{"compound": "solid Ga(C13H35N3Si3)Cl (C13H35N3Si3 has SMILES C[Si](C)(C)[N-]CCN(CC[N-][Si](C)(C)C)[Si](C)(C)C)", "system": "P21/c molecular solid, 4 f.u. in each primitive cell, hypothetical packing borrowed from the analogous aluminum compound", "method": "rev-vdW-DF2", "remark": "this method missed its lab check on differences between like compounds; this functional's sublimation energies depend on the pseudopotentials", "vibrationless sublimation energy Δ_subE at 0 K [kJ mol⁻¹]": 133.8, "enthalpy of sublimation at 298 K, estimated as the static sublimation energy minus 2RT [kJ mol⁻¹]": 128.9, "E_coh (relative to isolated molecules at the in-crystal geometry) [kJ mol⁻¹]": 142.4, "energy change upon gas-phase geometry optimization of a molecule extracted from the crystal [kJ mol⁻¹]": -8.6}
{"compound": "solid Mo(C11H14)(CO)3 (C11H14 has SMILES CC1Cc2ccccc2C1C)", "system": "molecular crystal, space group P212121, 4 formula units per primitive cell, hypothetical packing copied from the Cr analogue", "method": "rev-vdW-DF2", "remark": "this method missed its lab check on differences between like compounds; this functional's sublimation energies depend on the pseudopotentials", "vibrationless sublimation energy Δ_subE at 0 K [kJ mol⁻¹]": 118.1, "enthalpy of sublimation at 298 K, estimated as the static sublimation energy minus 2RT [kJ mol⁻¹]": 113.1, "E_coh (relative to isolated molecules at the in-crystal geometry) [kJ mol⁻¹]": 121.7, "energy change upon gas-phase geometry optimization of a molecule extracted from the crystal [kJ mol⁻¹]": -3.7}
{"compound": "sublimation In2(C7H13N2)2(Me)4(s) → In2(C7H13N2)2(Me)4(g) (C7H13N2 has SMILES CC(C)[N-]C1=NCCC1)", "system": "P21/c molecular solid, 2 f.u. in each primitive cell, hypothetical packing borrowed from the analogous aluminum compound", "method": "r2SCAN+rVV10//rev-vdW-DF2", "remark": "the same calculation in rev-vdW-DF2 missed its lab check on differences between like compounds; the real compound may be bridged, and far less volatile", "vibrationless sublimation energy Δ_subE at 0 K [kJ mol⁻¹]": 146.6, "enthalpy of sublimation at 298 K, estimated as the static sublimation energy minus 2RT [kJ mol⁻¹]": 141.7}
{"compound": "solid Ba(C11H21N2)2 (C11H21N2 has SMILES CC(=CC(C)=NC(C)C)[N-]C(C)C)", "system": "C2/c molecular solid, 2 f.u. in each primitive cell, hypothetical packing borrowed from the analogous strontium compound", "method": "rev-vdW-DF2", "remark": "this method missed its lab check on differences between like compounds; this functional's sublimation energies depend on the pseudopotentials", "vibrationless sublimation energy Δ_subE at 0 K [kJ mol⁻¹]": 150.6, "enthalpy of sublimation at 298 K, estimated as the static sublimation energy minus 2RT [kJ mol⁻¹]": 145.6, "E_coh (relative to isolated molecules at the in-crystal geometry) [kJ mol⁻¹]": 156.5, "energy change upon gas-phase geometry optimization of a molecule extracted from the crystal [kJ mol⁻¹]": -5.9}
{"compound": "sublimation Nb2(C6H7P)4Cl8(s) → Nb2(C6H7P)4Cl8(g) (C6H7P has SMILES Pc1ccccc1)", "system": "molecular crystal of Pbca symmetry, primitive cell containing 4 formula units", "method": "rev-vdW-DF2", "remark": "this method missed its lab check on differences between like compounds; this functional's sublimation energies depend on the pseudopotentials", "vibrationless sublimation energy Δ_subE at 0 K [kJ mol⁻¹]": 255.6, "enthalpy of sublimation at 298 K, estimated as the static sublimation energy minus 2RT [kJ mol⁻¹]": 250.6, "E_coh (relative to isolated molecules at the in-crystal geometry) [kJ mol⁻¹]": 267.2, "energy change upon gas-phase geometry optimization of a molecule extracted from the crystal [kJ mol⁻¹]": -11.6}
{"compound": "solid C8H24N4O4Si (SMILES CN(C)O[Si](ON(C)C)(ON(C)C)ON(C)C)", "system": "P21/c molecular crystal with 4 formula units in the primitive unit cell", "method": "PBE0-D4//rev-vdW-DF2", "remark": "the same calculation in rev-vdW-DF2 missed its lab check on differences between like compounds", "vibrationless sublimation energy Δ_subE at 0 K [kJ mol⁻¹]": 92.1, "enthalpy of sublimation at 298 K, estimated as the static sublimation energy minus 2RT [kJ mol⁻¹]": 87.1, "static sublimation energy (D4 dispersion term only) [kJ mol⁻¹]": 98.1}
{"compound": "solid Ca(hmds)2(tmeda)", "system": "C2/c molecular solid, 2 f.u. in each primitive cell, hypothetical packing borrowed from the analogous strontium compound", "method": "PBE0-D4//rev-vdW-DF2", "remark": "the same calculation in rev-vdW-DF2 missed its lab check on differences between like compounds", "vibrationless sublimation energy Δ_subE at 0 K [kJ mol⁻¹]": 138.6, "enthalpy of sublimation at 298 K, estimated as the static sublimation energy minus 2RT [kJ mol⁻¹]": 133.7, "static sublimation energy (D4 dispersion term only) [kJ mol⁻¹]": 144.1}
{"compound": "solid B3N3H12 (SMILES [BH2-]1[NH2+][BH2-][NH2+][BH2-][NH2+]1)", "system": "molecular crystal, space group Pbcm, 4 formula units per primitive cell", "method": "rev-vdW-DF2", "remark": "this method missed its lab check on differences between like compounds; this functional's sublimation energies depend on the pseudopotentials", "vibrationless sublimation energy Δ_subE at 0 K [kJ mol⁻¹]": 123.4, "sublimation enthalpy ΔH_sub at 298 K [kJ mol⁻¹]": 118.8, "E_coh (relative to isolated molecules at the in-crystal geometry) [kJ mol⁻¹]": 129.4, "energy change upon gas-phase geometry optimization of a molecule extracted from the crystal [kJ mol⁻¹]": -6.0}
{"compound": "solid Mo(C5H4tBu)2O", "system": "molecular crystal, space group C2/c, 2 formula units per primitive cell", "method": "r2SCAN+rVV10//rev-vdW-DF2", "remark": "the same calculation in rev-vdW-DF2 missed its lab check on differences between like compounds", "vibrationless sublimation energy Δ_subE at 0 K [kJ mol⁻¹]": 127.6, "enthalpy of sublimation at 298 K, estimated as the static sublimation energy minus 2RT [kJ mol⁻¹]": 122.6}
{"compound": "solid Mo(C4H6)(C5H5)(allyl) (C4H6 has SMILES C=CC=C)", "system": "P21/c molecular crystal with 4 formula units in the primitive unit cell", "method": "r2SCAN+rVV10//rev-vdW-DF2", "remark": "the same calculation in rev-vdW-DF2 missed its lab check on differences between like compounds", "vibrationless sublimation energy Δ_subE at 0 K [kJ mol⁻¹]": 107.5, "enthalpy of sublimation at 298 K, estimated as the static sublimation energy minus 2RT [kJ mol⁻¹]": 102.5}
{"compound": "the sublimation 1/2 Cu2(C10H19N2)2(s) → CuC10H19N2(g) (C10H19N2 has SMILES CC(C)(C)N=C1CCC(C)(C)[N-]1)", "system": "molecular crystal, space group P21/c, 2 formula units per primitive cell", "method": "PBE0-D4//rev-vdW-DF2", "remark": "the same calculation in rev-vdW-DF2 missed its lab check on differences between like compounds", "vibrationless sublimation energy Δ_subE at 0 K [kJ mol⁻¹]": 295.7, "sublimation enthalpy ΔH_sub at 298 K [kJ mol⁻¹]": 288.9}
{"compound": "crystalline SiCl4", "system": "P21/c molecular solid, 4 f.u. in each primitive cell, hypothetical packing borrowed from the analogous germanium compound", "method": "rev-vdW-DF2", "remark": "this method missed its lab check on differences between like compounds; this functional's sublimation energies depend on the pseudopotentials", "vibrationless sublimation energy Δ_subE at 0 K [kJ mol⁻¹]": 50.1, "sublimation enthalpy ΔH_sub at 298 K [kJ mol⁻¹]": 45.2, "E_coh (relative to isolated molecules at the in-crystal geometry) [kJ mol⁻¹]": 50.2, "energy change upon gas-phase geometry optimization of a molecule extracted from the crystal [kJ mol⁻¹]": 0.0}
{"compound": "the sublimation Ga2(C8H15N2)2(Et)4(s) → Ga2(C8H15N2)2(Et)4(g) (C8H15N2 has SMILES CCC(C)N=C1CCC[N-]1)", "system": "molecular crystal, space group P21/c, 2 formula units per primitive cell, hypothetical packing copied from the Al analogue", "method": "rev-vdW-DF2", "remark": "this method missed its lab check on differences between like compounds; this functional's sublimation energies depend on the pseudopotentials", "vibrationless sublimation energy Δ_subE at 0 K [kJ mol⁻¹]": 164.3, "sublimation enthalpy ΔH_sub at 298 K [kJ mol⁻¹]": 161.6, "E_coh (relative to isolated molecules at the in-crystal geometry) [kJ mol⁻¹]": 169.9, "energy change upon gas-phase geometry optimization of a molecule extracted from the crystal [kJ mol⁻¹]": -5.5}
{"compound": "the sublimation Ga2(NEt2)2(tBu)2Cl2(s) → Ga2(NEt2)2(tBu)2Cl2(g)", "system": "molecular crystal, space group P-1, 1 formula unit per primitive cell", "method": "rev-vdW-DF2", "remark": "this method missed its lab check on differences between like compounds; this functional's sublimation energies depend on the pseudopotentials", "vibrationless sublimation energy Δ_subE at 0 K [kJ mol⁻¹]": 138.6, "sublimation enthalpy ΔH_sub at 298 K [kJ mol⁻¹]": 135.7, "E_coh (relative to isolated molecules at the in-crystal geometry) [kJ mol⁻¹]": 140.1, "energy change upon gas-phase geometry optimization of a molecule extracted from the crystal [kJ mol⁻¹]": -1.5}
{"compound": "solid Cu(C11H19O2)(C8H18Si2) (C11H19O2 has SMILES CC(C)CC(=O)C=C([O-])C(C)(C)C, C8H18Si2 has SMILES C[Si](C)(C)C#C[Si](C)(C)C)", "system": "P21/c molecular crystal with 4 formula units in the primitive unit cell", "method": "r2SCAN-D4//rev-vdW-DF2", "remark": "the same calculation in rev-vdW-DF2 missed its lab check on differences between like compounds", "vibrationless sublimation energy Δ_subE at 0 K [kJ mol⁻¹]": 129.4, "sublimation enthalpy ΔH_sub at 298 K [kJ mol⁻¹]": 125.5, "static sublimation energy (D4 dispersion term only) [kJ mol⁻¹]": 93.2}
{"compound": "solid Sc(C5HMe4)2(BH4) (C5HMe4 has SMILES Cc1c(C)c(C)[cH-]c1C)", "system": "molecular crystal, space group P21/c, 4 formula units per primitive cell", "method": "PBE0-D4//rev-vdW-DF2", "remark": "the same calculation in rev-vdW-DF2 missed its lab check on differences between like compounds", "vibrationless sublimation energy Δ_subE at 0 K [kJ mol⁻¹]": 111.2, "enthalpy of sublimation at 298 K, estimated as the static sublimation energy minus 2RT [kJ mol⁻¹]": 106.2, "static sublimation energy (D4 dispersion term only) [kJ mol⁻¹]": 118.8}
{"compound": "solid Ti(C5Me5)(C3H3N2)Cl2 (C3H3N2 has SMILES c1cn[n-]c1)", "system": "P21/c molecular crystal with 4 formula units in the primitive unit cell", "method": "r2SCAN+rVV10//rev-vdW-DF2", "remark": "the same calculation in rev-vdW-DF2 missed its lab check on differences between like compounds", "vibrationless sublimation energy Δ_subE at 0 K [kJ mol⁻¹]": 131.9, "enthalpy of sublimation at 298 K, estimated as the static sublimation energy minus 2RT [kJ mol⁻¹]": 126.9}
{"compound": "solid Cu(C7H11N2)(C5H12Si) (C7H11N2 has SMILES CC([NH-])=CC1=NCCC1, C5H12Si has SMILES C=C[Si](C)(C)C)", "system": "P21/c molecular crystal with 4 formula units in the primitive unit cell", "method": "r2SCAN+rVV10//rev-vdW-DF2", "remark": "the same calculation in rev-vdW-DF2 missed its lab check on differences between like compounds", "vibrationless sublimation energy Δ_subE at 0 K [kJ mol⁻¹]": 116.0, "sublimation enthalpy ΔH_sub at 298 K [kJ mol⁻¹]": 111.2}
{"compound": "sublimation Y2(C5H4Me)4(OiPr)2(s) → Y2(C5H4Me)4(OiPr)2(g)", "system": "P21/c molecular crystal with 2 formula units in the primitive unit cell", "method": "r2SCAN-D4//rev-vdW-DF2", "remark": "the same calculation in rev-vdW-DF2 missed its lab check on differences between like compounds", "vibrationless sublimation energy Δ_subE at 0 K [kJ mol⁻¹]": 152.9, "enthalpy of sublimation at 298 K, estimated as the static sublimation energy minus 2RT [kJ mol⁻¹]": 148.0, "static sublimation energy (D4 dispersion term only) [kJ mol⁻¹]": 95.7}
{"compound": "process 2 HfCl4(cr) → Hf2Cl8(g)", "system": "structural motif: chains, space group: P2/c, formula units per primitive cell: 2", "method": "r2SCAN+rVV10//rev-vdW-DF2", "remark": "the same calculation in rev-vdW-DF2 missed its lab check on differences between like compounds", "vibrationless sublimation energy Δ_subE at 0 K [kJ mol⁻¹]": 179.5, "sublimation enthalpy ΔH_sub at 298 K [kJ mol⁻¹]": 174.6}
{"compound": "sublimation Ga2(C7H10F6NO2)2(Me)4(s) → Ga2(C7H10F6NO2)2(Me)4(g) (C7H10F6NO2 has SMILES COCCNCC([O-])(C(F)(F)F)C(F)(F)F)", "system": "P21/c molecular solid, 2 f.u. in each primitive cell, hypothetical packing borrowed from the analogous indium compound", "method": "r2SCAN-D4//rev-vdW-DF2", "remark": "the same calculation in rev-vdW-DF2 missed its lab check on differences between like compounds; the molecule's bonds changed as the crystal relaxed, so its structure may be wrong; the molecule's bonding changes as it leaves the crystal", "vibrationless sublimation energy Δ_subE at 0 K [kJ mol⁻¹]": 156.1, "enthalpy of sublimation at 298 K, estimated as the static sublimation energy minus 2RT [kJ mol⁻¹]": 151.2, "static sublimation energy (D4 dispersion term only) [kJ mol⁻¹]": 87.5}
{"compound": "solid C10H30O3Si7 (SMILES C[Si]12O[Si]3(C)[Si](C)(C)[Si](C)(O1)[Si](C)(C)[Si](C)(O2)[Si]3(C)C)", "system": "C2/m molecular crystal with 2 formula units in the primitive unit cell", "method": "PBE0-D4//rev-vdW-DF2", "remark": "the same calculation in rev-vdW-DF2 missed its lab check on differences between like compounds", "vibrationless sublimation energy Δ_subE at 0 K [kJ mol⁻¹]": 105.8, "enthalpy of sublimation at 298 K, estimated as the static sublimation energy minus 2RT [kJ mol⁻¹]": 100.8, "static sublimation energy (D4 dispersion term only) [kJ mol⁻¹]": 127.0}
{"compound": "formation of IrF5(g) from 1/4 Ir4F20(s)", "system": "P21/c molecular solid, 2 f.u. in each primitive cell, hypothetical packing borrowed from the analogous rhodium compound", "method": "r2SCAN+rVV10//rev-vdW-DF2", "remark": "the same calculation in rev-vdW-DF2 missed its lab check on differences between like compounds", "vibrationless sublimation energy Δ_subE at 0 K [kJ mol⁻¹]": 195.3, "sublimation enthalpy ΔH_sub at 298 K [kJ mol⁻¹]": 189.9}
{"compound": "solid Hf(C14H24N)(C7H7) (C14H24N has SMILES Cc1c(C(C)(C)C)[n-]c(C(C)(C)C)c1C, C7H7 has SMILES C1=CC=C[CH-]C=C1)", "system": "molecular crystal, space group P212121, 4 formula units per primitive cell, hypothetical packing copied from the Zr analogue", "method": "r2SCAN-D4//rev-vdW-DF2", "remark": "the same calculation in rev-vdW-DF2 missed its lab check on differences between like compounds", "vibrationless sublimation energy Δ_subE at 0 K [kJ mol⁻¹]": 110.2, "enthalpy of sublimation at 298 K, estimated as the static sublimation energy minus 2RT [kJ mol⁻¹]": 105.2, "static sublimation energy (D4 dispersion term only) [kJ mol⁻¹]": 75.4}